DFT results

[r2SCAN+rVV10] orthorhombic Pd2B(110) on top of trigonal tellurium(10-10): minimum atom–atom distance between film and substrate = 2.48 Å, interfacial dipole energy = -0.14 eV
[r2SCAN+rVV10] cubic copper tantalum sulfide (110) on top of rhombohedral bismuth ferrite (11-20): minimum atom–atom distance between film and substrate = 1.89 Å
[r2SCAN+rVV10] pyrite-type palladium diantimonide (110) on top of Th3P4-type Th3Sb4(110): minimum atom–atom distance between film and substrate = 2.59 Å, interfacial dipole energy = 0.16 eV
[r2SCAN+rVV10] orthorhombic hafnium monosilicide (210) on top of orthorhombic GeAsSe(001): minimum atom–atom distance between film and substrate = 2.50 Å, interfacial dipole energy = -0.84 eV